Crystal	Space group	Case	Theory	Remark	Energy of substitution [eV]
Si4C3Ge	No. 215	P on the C site, 1 in 12	DFT (PBE)	-	-0.93
SrPbNb2O6	No. 123	Bi on the Pb site, 1 in 4	DFT (PBE)	-	2.04
Pt2SSe2Te	Pm	N substituting for Se (site 1 of 2), 1 in 8	DFT (PBE)	doubtful: it includes the strain energy of another functional's geometry	2.91
GeSb2Se4	R3m	As substituting for Se (next to 6 Sb), 1 in 16	DFT-LDA	doubtful: it includes the strain energy of another functional's geometry	0.80